Computed values

PBEsol0 predicts that the S_{O} defect (4-fold site) in Cu₂ZnSiO₄ [No. 12] (1 in 16) has a calculated max. energy gap near E_F of 3.240 eV and a calculated energy of the lowest unoccupied state relative to the highest occupied state of 3.240 eV. vdW-DF-cx gives NiCu(001) surface [No. 12] (4.2 Å film) a DOS near E_F (about ±0.2 eV) of 1.336 states/eV per atom and a largest local magnetic moment (spin contribution) of 0.376 Bohr magnetons. DFT (r2SCAN) gives CoIrPd₆Zn₈ [No. 139] a ρ of 10.76 g/cm³, an average nearest-neighbor distance ⟨d_NN⟩ of 2.587 Å, a unit-cell parameter a of 4.277 Å, a lattice parameter c of 23.83 Å, a mean bond length at the Ir site for 8-fold coordination of 2.551 Å and a mean bond length at the Co site for 8-fold coordination of 2.551 Å. DFT (LDA) predicts that the (11-20) surface of CaAlSiH [P3m1] (4.1 Å film) has a calculated band gap E_g of 0.46 eV. TM gives Ti₂Ge(001) surface [No. 139] (7.1 Å film) a DOS near E_F (about ±0.2 eV) of 1.460 states/eV per atom. vdW-DF3-opt1 gives a neutral Zr vacancy in ScZrSi [P4/nmm] (24-atom cell) a DOS near E_F (about ±0.4 eV) of 0.911 states/eV per atom. DFT-PBEsol gives Hf₂VN₃(10-10) surface [No. 164] (5.4 Å film) (remark: doubtful) a DOS near E_F (about ±0.2 eV) of 0.394 states/eV per atom. DFT (r2SCAN) predicts that Al substituting for Ge (8-fold site) in Pd25Ge9 [P-3] (1 in 9) has a unit-cell parameter a of 7.394 Å, a lattice parameter c of 10.65 Å, an average bond length at the dopant site (8 nearest neighbors) of 2.544 Å and a relative change in mean atomic volume of -0.290 %.